Q: What does AM05 give for neutral Sn on the Hf site (13-fold site) in hexagonal Hf<sub>6</sub>RhSn<sub>2</sub> [P-62m, No. 189] (27-atom cell)?
A: The N(E) within ~0.4 eV of E<sub>F</sub> is 0.776 states/eV per atom.